Simulation summary

| Compound | Space group | Theory | Average volume per atom [Å^3/atom] |
|---|---|---|---|
| NbSiC₂ | P3m1, #156 | optB88-vdW | 12.5 |